First-principles data

Q: What does PET-MAD-S 1.6 (machine-learned potential) give for the HfN(10-10) surface in P63/mmc (10.8 Å slab)?
A: The specific surface energy is 2.5 J/m².

Task: estimate the LDA result for the anatase-type O2Sn(100) surface in I41/amd (4.0 Å slab).
Answer: specific surface energy 1.1 J/m²

Q: What does MEAM (force field) give for the hcp Ir(10-10) surface in P63/mmc (7.1 Å slab)?
A: The specific surface energy is 2.9 J/m².

Q: What does GGA-PBEsol give for the AlCInTe(11-20) surface in R3m (3.9 Å slab)?
A: The specific surface energy is 0.6 J/m².

Task: estimate the GGA-PBE result for the Ni2SSe(11-20) surface in P-6m2 (5.4 Å slab).
Answer: specific surface energy 0.4 J/m²

Task: estimate the MACE-MPA-0 (machine-learned potential) result for the Ru2TaTi(100) surface in Pmma (8.9 Å slab).
Answer: specific surface energy 2.0 J/m²

Task: estimate the WC result for the (100) surface of InGaS2 in Pmn21 (5.7 Å film) (remark: doubtful: it includes the strain energy of another functional's geometry).
Answer: specific surface energy 0.7 J/m²

Q: What does GGA-PBE give for the Ag3Au(11-20) surface in R-3m (7.4 Å slab)?
A: The specific surface energy is 0.9 J/m².

Q: What does GGA-PBE give for the (100) surface of Pd2HgCoO4 in C2/m (11.8 Å film) (remark: doubtful: it includes the strain energy of another functional's geometry)?
A: The specific surface energy is 1.6 J/m².

Task: estimate the WC result for the (10-10) surface of ZrN in P63/mmc (5.5 Å film) (remark: doubtful: it includes the strain energy of another functional's geometry).
Answer: specific surface energy 2.3 J/m²

Q: What does GGA-PBE give for the CGeSi2(11-20) surface in R3m (10.0 Å slab) (remark: doubtful: it includes the strain energy of another functional's geometry)?
A: The specific surface energy is 0.3 J/m².

Task: estimate the SevenNet-l3i5 (machine-learned potential) result for the (100) surface of Hf4CN in Cmmm (7.5 Å film).
Answer: specific surface energy 1.4 J/m²

Q: What does r²SCAN give for the C2HfTi(110) surface in P4/mmm (4.5 Å slab) (remark: doubtful: it includes the strain energy of another functional's geometry)?
A: The specific surface energy is 1.8 J/m².

Task: estimate the GGA-PBEsol result for the Ga2MgSc2(100) surface in P4/mbm (3.6 Å slab).
Answer: specific surface energy 1.5 J/m²

Q: What does GGA-PBEsol give for the MnNiSeTe(11-20) surface in P3m1 (3.9 Å slab) (remark: doubtful: it includes the strain energy of another functional's geometry)?
A: The specific surface energy is 0.4 J/m².

Task: estimate the r²SCAN+SOC result for the P2Ru2Y(100) surface in I4/mmm (8.0 Å slab) (remark: doubtful: it includes the strain energy of another functional's geometry).
Answer: specific surface energy 2.0 J/m²